Simulation summary

RuTi (Pm-3m), Y migration by the vacancy mechanism, on Ti's site, paired with a vacancy of Ti by optB86b-vdW on r²SCAN geometries (remark: not checked against measurements) -> vacancy–solute binding energy, positive for attraction 0.16 eV
clean (100) surface of germanium with p(2×2) ordering of buckled dimers, N atom (in C6H18HfN3; bonded to 2 C, and to Ge of the surface) of the adsorbed product of the step Hf(NMe2)3* → Hf(NMe2)2* + NMe2* (earlier: Hf(NMe2)4 dissociates at its bond to NMe2), 0.78 nm⁻² coverage by HSE06 ΔSCF on r²SCAN+rVV10 geometries (remark: not checked against measurements; the product may have lower forms) -> N 1s XPS chemical shift vs. N bonded to 2 C and one Hf in gaseous tetrakis(dimethylamido)hafnium 0.07 eV
α-cristobalite SiO2(101) with 4.9 single silanols per nm², band of the O-H stretch of weakly hydrogen-bonded OH bonded to Hf and Si (one mode per cell) at the reacting site after the step O-HfCl3* + H → O-HfCl2* + HCl (earlier: HfCl4 binds at O-H and loses Cl as HCl), 1.6 nm² cell by r²SCAN+rVV10 (remark: such values missed their lab check in r2SCAN+rVV10; the product may have lower forms; rough for a hydrogen-bonded group) -> anharmonic wavenumber estimated from a Morse potential 3388 cm-1
Zn_4 cluster on 1L-MoTe2, most stable configuration found, no reaction with the surface by HSE06+D3(BJ)//r²SCAN+rVV10 (remark: the same calculation in r2SCAN+rVV10 missed its lab check) -> binding energy per atom relative to isolated adatoms (positive = bound) 0.08 eV, binding energy per atom relative to free atoms (positive = bound) 0.55 eV, dissociation energy into adsorbed 2-atom and 2-atom clusters 0.54 eV
cubic yttrium oxide (Ia-3, no. 206), Al–Ge defect pair (Al(Y)–Ge(Y)), charge +1, C1 symmetry, atom: the defect's Al, with 5 O as neighbours by r2SCAN -> on-site IFC along the stiffest principal axis (rest of the lattice fixed) 19.3 eV/Å², second-largest eigenvalue of the single-atom Hessian (all other atoms frozen) 15.7 eV/Å², smallest eigenvalue of the on-site force-constant matrix with all other atoms held fixed 9.30 eV/Å²
reaction AlCpI2* → AlI2* + (Cp)* on Al-terminated D023-ZrAl3(110) by harmonic transition-state theory on RPBE//rev-vdW-DF2 -> log10 of the forward rate constant in s⁻¹ at 200 °C 8.2, log10 of the forward rate constant in s⁻¹ at 300 °C 9.0, log10 of the forward rate constant in s⁻¹ at 400 °C 9.5, log10 of the backward rate constant in site⁻¹ s⁻¹ at 300 °C and unit coverages 5.6, log₁₀ of the surface reaction probability per collision from the gas phase at 300 °C -0.2
polar o-HfO2 co-doped on the cation sublattice with Y (6.25%) and Ta (6.25%), (001) epitaxial film, biaxial strain of -2%, alloy modelled by one Hf28Y2Ta2O64 SQS, spatially uniform switching where the spacer layers turn polar and the polar layers turn into spacers by PBEsol (remark: not checked against measurements) -> polarization switching barrier 69.8 meV per formula unit, reaction energy of polarization switching, E_final − E_initial, without dopant rearrangement -1.7 meV per formula unit, spontaneous polarisation along c, taken as half the switched charge 59.8 μC/cm2
Ni(iPr-dad)2 adsorbed on Ni/Si-terminated NiSi(111) precovered with 3.9 I per nm², 1.54 nm² cell, iPr-dad: 1,4-diisopropyl-1,4-diazabutadiene by RPBE//rev-vdW-DF2 (remark: the same calculation in rev-vdW-DF2 missed its lab check on clean surfaces; it binds differently on the clean surface) -> coverage-induced change in adsorption energy from the clean surface (positive if weaker) -0.30 eV
amorphous ternary oxide containing gallium and zinc in a mole ratio of 5 to 1, O atom (bonded to 2 Ga and 1 Zn; to 2 Ga and 2 Zn without the defect; 2.64 Å from the defect) at an O vacancy (charge +2; the missing O was bonded to 2 Ga and 2 Zn; nearest metals Ga at 2.2 Å, Ga at 2.4 Å, Zn at 2.5 Å, Zn at 2.8 Å and Ga at 3.4 Å) by r2SCAN (remark: not checked against measurements; a learned potential made the glass; without the cell's charged background, about 0.2 eV higher per unit of positive charge; with the core hole its sign may differ) -> initial-state O 1s core-level binding energy shift relative to the O average in the defect-free film -0.05 eV, O 1s binding energy shift in the initial-state approximation, relative to the same atom without the defect 0.07 eV
gas-phase oxidative addition Ru(C2H5)Cp(CO) + HF → RuH(C2H5)CpF(CO) by ωB97M-V//ωB97X-D3(BJ) (remark: this method missed its lab check on transition metals' reaction enthalpies; a species has a lower, rearranged form; the path may end in a higher isomer of the product) -> H(products) − H(reactants) at 298 K 31.9 kJ/mol, Gibbs free energy of reaction at 100 °C and 1 bar 82.9 kJ/mol, Gibbs free energy of reaction at 200 °C and 1 bar 96.9 kJ/mol, Gibbs free energy of reaction at 300 °C and 1 bar 110.9 kJ/mol, Gibbs free energy of reaction at 400 °C and 1 bar 124.9 kJ/mol
dication [Cr(C6H5O2)(H2O)4]²⁺ in water, octahedral, quartet, ligand bound by 1 phenolic O and 1 phenolic OH, protonated at coordinated phenolic O; ligand, in any protonation state: catecholate by B3LYP-D4/C-PCM with no outer waters -> length of the O–H bond to the most positive H atom 0.975 angstrom, vibrational ZPE 526.6 kJ/mol, coordination number of Cr 6
Pd(111) with 1.0 F per nm² on its terrace, etch step *PdF + *F → PdF2(g) (the Pd is an adatom, and takes F from the terrace), 1.05 nm² cell by RPBE//r²SCAN+rVV10 (remark: not checked against measurements; its electronic state is in doubt; the saddle may be that of another motion) -> activation energy barrier -0.01 eV, reverse activation energy from the adsorbed products 0.80 eV
reaction IrCl(CO)3* → Ir(CO)3* + Cl* on Si-terminated IrSi(011) (axes b < a < c) precovered with 7.6 CH3 per nm², simulation cell of 1.57 nm² in the surface plane by optB88-vdW//rev-vdW-DF2 (remark: the same calculation in rev-vdW-DF2 missed its lab check on clean surfaces' barriers; the saddle has no imaginary mode on a rigid slab; the surface itself rearranges; the layer rearranges into a higher form than its reference, and a lower one may exist; it binds differently on the clean surface) -> E_TS(covered) − E_TS(clean), both relative to the gas phase 3.16 eV
the aqueous cleavage of the Si-C bond of SiF3-CH=CH2 (a cluster model of a low-k film, as made or after a plasma) by HF, 3 further explicit waters, etchant at 1 mol/L, associative path by r²SCAN-D4/SMD//B3LYP-D4 (remark: this method missed its lab check; in ωB97M-V/SMD it lies below a neighboring minimum, so is no barrier from that side) -> free energy of TS1 (Si–F formation with H transfer) relative to the isolated reactants at 25 °C 28.6 kJ/mol
amorphous In2O3, In atom (bonded to 5 O; to 4 O without the defect; 2.84 Å from the defect) at interstitial H (charge -1; as a hydroxyl; nearest metals In at 2.7 Å, In at 2.8 Å, In at 2.9 Å, In at 3.2 Å and In at 3.7 Å) by HSE06 on r²SCAN geometries (remark: such values missed their lab check, which had only other elements; a learned potential made the glass; metals trap two of the electrons, and in HSE06 such forms are almost never as stable as charge +1) -> ¹¹⁵In quadrupolar coupling constant C_Q 104 MHz
the reactant complex of the gas-phase ligand exchange Ta(CH3)3Cl2 + SiH3N(CH3)2 → Ta(N(CH3)2)(CH3)2Cl2 + SiH3CH3, singlet by PW6B95-D3(BJ)//ωB97X-D3(BJ) (remark: not checked against measurements) -> H_rel (298 K, separated reactants as zero) -21.1 kJ/mol
splitting of Al(OH)2(H2O)-NHAl(OH)2(H2O) (model cluster for AlN) at its Al–N bond by the HF2⁻ anion together with the NH4⁺ cation in aqueous medium, 3 more waters included explicitly, 1 mol dm⁻³ etchant with its components already associated, metal first takes up the new ligand by ωB97M-V/C-PCM//B3LYP-D4 (remark: this method missed its lab check; the metal has fewer neighbors than in many solids, so may react far more easily than its film; the metal may hold too few waters; ωB97M-V's barriers on metals are below measured ones; forms with a further bridge, which can be much lower, were left out) -> Gibbs energy of activation at 25 °C taken as the largest increase from the reactants or any preceding minimum 38.0 kJ/mol, decadic logarithm of the Eyring–Polanyi rate per bond in s⁻¹ at 25 °C with the pre-formed etchant complex at 1 mol dm⁻³ 6.1
NiCp(NO) adsorbed on Si-terminated NiSi2(111) precovered with 15.6 Si per nm², simulation cell of 1.15 nm² in the surface plane by r²SCAN+rVV10//rev-vdW-DF2 (remark: the same calculation in rev-vdW-DF2 missed its lab check on clean surfaces; the surface itself rearranges) -> adsorption energy ΔE_ads (exothermic negative) -1.58 eV, coverage-induced change in adsorption energy from the clean surface (positive if weaker) 0.26 eV
In-Ga-Zn oxide (amorphous, 1:3:6 metal atomic ratio), O atom (bonded to 3 Zn; 3.55 Å from the defect) at interstitial H (charge -1; as a hydroxyl; nearest metals Ga at 2.3 Å, Zn at 2.3 Å, Zn at 2.6 Å, Zn at 2.7 Å and Zn at 2.8 Å) by r2SCAN (remark: not checked against measurements; a learned potential made the glass; metals trap two of the electrons, and in HSE06 such forms are almost never as stable as charge +1; without the cell's charged background, about 0.2 eV higher per unit of positive charge; with the core hole its sign may differ) -> initial-state O 1s core-level binding energy shift relative to the O average in the defect-free film -0.61 eV, O 1s binding energy shift in the initial-state approximation, relative to the same atom without the defect -0.45 eV
atomic silicon adsorbed on the Si-terminated (112) surface of WSi2 in the C11b structure, surface reconstructed within the as-cleaved cell, lowest-energy structure found by r2SCAN (remark: not checked against measurements; this form of the face wouldn't be stable in equilibrium) -> Vineyard hopping prefactor ν across [11-1] 12 THz, ν_imag at the saddle point (magnitude), across [11-1] 1.5 THz
amorphous In-Ga-Zn oxide (In:Ga:Zn = 2:1:3), Ga atom (bonded to 4 O; 3.76 Å from the defect) at an O vacancy (charge 0; the missing O was bonded to 2 In and 2 Zn; nearest metals In at 1.3 Å, Zn at 2.1 Å, In at 2.4 Å, Zn at 3.1 Å and Zn at 3.1 Å) by LAK on r²SCAN geometries (remark: such values missed their lab check; a learned potential made the glass; the sign means little, as η is near 1) -> ⁷¹Ga quadrupole coupling constant (C_Q) -10.5 MHz
exit-channel complex of the protolysis RuCl2(CO)3(g) + HI(g) → RuClI(CO)3(g) + HCl(g), spin-zero state by ωB97M-V//ωB97X-D3(BJ) (remark: not checked against measurements) -> H_rel (298 K, separated reactants as zero) -102.1 kJ/mol
one F atom on free-standing monolayer h-BN with a Stone–Wales defect, the relaxed defect's two sides differ, and one is called the upper, at its deepest site by HSE06-D3(BJ) on r²SCAN+rVV10 geometries (remark: bonds of the sheet break open; new bonds form within the sheet; the atom heals the defect) -> total spin moment M_s 1 μB, calculated E_gap(Γ) for a sheet supercell of 72 atoms 0.40 eV
Si nitride Si-N bond cleavage by HF2⁻ (SiF3-N(SiH3)2 cluster, aqueous phase), 2 additional explicit H₂O, etchant at 1 mol L⁻¹, associative reaction path by LC-ωPBE-D3(BJ)/SMD//B3LYP-D4 (remark: this method missed its lab check; the change with temperature is unreliable; ωB97M-V's Si-N barriers are far below those from measured etch rates) -> log10 of the reaction rate per bond in 1/s from the Eyring equation at 80 °C with 1 M etchant 6.9
wurtzite aluminum nitride (P63mc, no. 186), Hf–Li defect pair (Hf(Al)–Li(Al)), charge 0, spin 1/2, about C1 symmetry, nucleus: Li with 4 N at 1.92 to 2.26 Å, part of the defect, 2.26 Å from the atom with the most spin by HSE06 -> smallest-magnitude principal component of the ⁷Li HFC tensor 4.50 MHz, ⁷Li A-tensor eigenvalue with the second-largest absolute value -5.82 MHz, ⁷Li A-tensor eigenvalue with the largest absolute value -5.85 MHz
aqueous oxidation of the Si-Si bond of SiH(OSiH3)(SiH3)-SiH3 (a cluster model of silicon's native oxide) by ClO⁻, single-step oxidation in 1 M etchant, 3 extra water molecules treated explicitly by ωB97M-V/SMD//B3LYP-D4 (remark: this method missed its lab check; only the oxidant's O transfer was searched, and its Cl transfer may be much faster) -> gas-phase electronic contribution to the activation free energy at 25 °C -86.4 kJ/mol, continuum solvation contribution to ΔG‡ at 25 °C 56.9 kJ/mol, zero-point energy contribution to the Gibbs free energy of activation at 25 °C 11.3 kJ/mol, ΔH‡_thermal (25 °C, excl. ZPE) -3.2 kJ/mol, activation entropy term −TΔS‡ at 25 °C 64.4 kJ/mol
gaseous HfF(NMe2), name: (dimethylamido)fluorohafnium by G0W0@ωB97X-D3(BJ)//ωB97X-D3(BJ) (remark: not checked against measurements) -> electron binding energy of occupied level 7, numbered downward from the highest with degenerate levels taken together 14.9 eV, electron binding energy of occupied level 8, numbered downward from the highest with degenerate levels taken together 15.7 eV, electron binding energy of occupied level 9, numbered downward from the highest with degenerate levels taken together 16.0 eV, electron binding energy of occupied level 10, numbered downward from the highest with degenerate levels taken together 16.4 eV, electron binding energy of occupied level 11, numbered downward from the highest with degenerate levels taken together 20.5 eV, electron binding energy of occupied level 12, numbered downward from the highest with degenerate levels taken together 23.5 eV
2H-WSe2 (P63/mmc), Nb on W's site next to P on Se's site, 2H polytype, at the measured lattice, charge 0 by r2SCAN (remark: such values missed their lab check, which had only other elements) -> W 4f core-electron binding energy shift ΔCEBE referenced to defect-free bulk (initial-state model, mean of 2 atoms at a distance of 2.6 Å from the defect centre) -0.32 eV, initial-state ΔBE(Se 3d) vs. defect-free crystal (single atom at r = 2.6 Å from defect center) -0.42 eV, Se 3d core-electron binding energy shift ΔCEBE referenced to defect-free bulk (initial-state model, mean of 2 atoms at a distance of 2.7 Å from the defect centre) -0.30 eV, initial-state Se 3d core-level binding energy shift relative to the pristine crystal, averaged over 2 atoms at 3.5 Å from the defect center (lower value of 2 inequivalent site types at that distance) -0.36 eV, mean Se 3d BE shift vs. defect-free bulk in the initial-state approximation (2 atoms 3.5 Å from the defect centre, higher-valued of 2 groups at this distance) -0.11 eV, initial-state ΔBE(W 4f) vs. defect-free crystal (single atom at r = 3.5 Å from defect center) -0.13 eV
gaseous CrO2(OH)(OtBu), name: (tert-butoxo)(hydroxo)dioxochromium by ωB97M-V without VV10//ωB97X-D3(BJ) (remark: not checked against measurements) -> mean static electronic polarizability ⟨α⟩ 14.7 Å³
a free-standing (010) film of 4 cation layers cut from polar orthorhombic (Pca21) ZrO2, polar axis c, with 2 H2O taken up on each face per 27 Å² cell by HSE06 on r²SCAN+rVV10 geometries (remark: not checked against measurements; the bare film is only metastable; it may have no barrier to the lower form; sensitive to the arrangement of H; only metastable) -> ionisation energy change ΔIE from the bare film (bulk band-edge reference, two-face average) -0.39 eV
the aqueous oxidation of the Si-Si bond of SiH2(SiH3)-SiH3 (a cluster model of silicon) by HO2⁻, 6 further explicit waters, etchant at 1 mol/L, multistep oxidation by ωB97M-V/SMD//B3LYP-D4 (remark: this method missed its lab check) -> Gibbs energy of activation at 25 °C taken as the largest increase from the reactants or any preceding minimum 58.1 kJ/mol, log10 of the reaction rate per bond in 1/s from the Eyring equation at 25 °C with 1 M etchant 2.6, Eyring log(k_2/M⁻¹ s⁻¹) per bond at 25 °C and infinite dilution 2.6
[Cr(C3H4N2)2(H2O)4]3+ cation in aqueous media, octahedral, quartet, ligand bound by 2 ring N, protonated at ring N ×2; ligand, in any protonation state: pyrazole by B3LYP-D4/C-PCM with no outer waters -> shortest bond length from Cr to the ligand's ring N 2.009 Å, longest bond length from Cr to the ligand's ring N 2.014 Å, distance from Cr to the nearest coordinated water oxygen 1.996 angstrom, d_max(Cr–OH2) 2.027 angstrom